* MoS2 (molybdenum disulfide), Sb_S defect in a sheet, x_Sb = 12.5%: PBEsol (remark: doubtful) work function φ 5.17 eV